Calculated properties

BaFScSi (P4/nmm), +1.5% biaxial strain parallel to (100) | MACE-MPA-0 (machine-learned potential) | min. optical phonon freq. at Γ (imag. as negative): 56.06 cm^-1